DFT results

crystal  symmetry  case  functional  remark  result
SiC  F-43m  interstitial Al at the C core of the 90° Shockley partial, Burgers vector 1/6⟨112⟩, line along ⟨110⟩, glide plane (111), core structure: glide set, with the double-period reconstruction, one defect per 12.3 Å of line  dielectric-dependent r2SCAN hybrid on r2SCAN geometries  the same calculation in r2SCAN missed its lab check in Si  defect–dislocation interaction energy at EF = Eg/2 above the VBM, attraction counted as positive, charge +1 at the core and +3 in bulk 2.71 eV
Si  Fd-3m  interstitial Fe at the Frank partial of vacancy type, Burgers vector 1/3⟨111⟩, line along ⟨110⟩, fault plane (111), core structure: 5/7 ring, with every atom fourfold, one defect per 15.4 Å of line  HSE06 on r2SCAN geometries  the same calculation in r2SCAN missed its lab check  Eb to the dislocation (Eb > 0 attractive), EF − E_VBM = 0.17 eV 0.43 eV; Eb to the dislocation (Eb > 0 attractive), EF − E_VBM = 0.92 eV 0.60 eV